Calculated properties

According to DFT-r2SCAN, the Os_{N} defect in tungsten mononitride (WN) (space group Pm-3m) has a Bader charge on Os of 0.43 e, an Os magnetic moment of 0 μ_B, a relaxation volume ΔV_rel of 7.2 Å3 and a closest Os-N contact of 2.10 Å.